First-principles data

With DFT-PBEsol, we obtain for the band of the Si-O stretch of OH bonded to Si (mixed with the motion of the slab's own bonds; the higher in wavenumber of 2 such; one mode per cell) at the reacting site before the step O-HfCl3* + H2O2 → O-HfCl2(OOH)* + HCl (earlier: HfCl4 binds at O-H and loses Cl as HCl) on SiO2(101) (α-cristobalite, 4.9 single silanols/nm²) (supercell cross-section 1.6 nm²) (remark: not checked against measurements) an IR intensity per cell from the dynamic dipole normal to the surface of 1.5 km/mol.